Computed values

compound; symmetry; method; formation energy from the elements [eV per atom]
FeCoPtNi; Pmmm, no. 47; DFT (PBEsol); -0.13